{"formula": "bare Ru(0001)", "case": "reaction Al(iBu)3 → C12H26Al* + H* (by C-H scission; Al(iBu)3 = triisobutylaluminium), 1.57 nm² cell", "xc": "r²SCAN+rVV10", "remark": "not checked against measurements", "energy of the adsorbed products relative to the separated reactants, with surface annealing [eV]": -3.63}
{"formula": "clean Mo(110)", "case": "reaction HfCl4 → HfCl3* + Cl* at a full inhibitor layer of butylphosphonic acid (bound by BuPO3H2 → PC4H10O3* + ½ H2; 5.9 per nm²), less one molecule per cell,, simulation cell cross-section 1.54 nm²", "xc": "rev-vdW-DF2//r²SCAN+rVV10", "remark": "not checked against measurements; the reference layer relaxed to a lower form", "reaction energy from the separated reactants to the adsorbed products [eV]": 1.46}
{"formula": "amorphous SiO2 with 4.1 OH per 100 Å² of surface", "case": "reaction [CH3O3S]* + MoO2Cl2 → Cl* + [CH3O3S]MoO2Cl at a full inhibitor layer of methanesulfonic acid (bound by MeSO3H + OH* → CH3SO3* + H2O; 3.4 per nm²), simulation cell cross-section 1.45 nm²", "xc": "r²SCAN+rVV10", "remark": "not checked against measurements; one patch of a glass that a learned potential made; the slab has a lower form", "reaction energy from the separated reactants to the adsorbed products [eV]": -0.09, "overall reaction energy, separated reactants to separated products [eV]": 0.66}